DFT results

When BiSbSc2 (P6_3/mmc) (pressure: 1.5 GPa) is calculated with vdW-DF-cx, the theoretical energy gap is 0.0 eV. We ran DFT-HSE06 on ordered WSe1.25Te0.75 (P3m1) and found that its theoretical energy gap is 0.9 eV.